First-principles data

SrCu (R-3m) by HSE (remark: doubtful) -> average electron speed at the Fermi level 5.996 10⁵ m/s
In$_{2}$GeS (R$\bar{3}$m, #166) by HSE -> average volume per atom 23 A^3/atom
GaNaFr$_{2}$F$_{6}$ (Fm$\bar{3}$m, #225) by r²SCAN -> ΔH$_{f}$ -3.0 eV atom⁻¹
TaTi$_{2}$C$_{2}$ (C2/c, #15) by r²SCAN -> ΔH$_{f}$ -0.9 eV atom⁻¹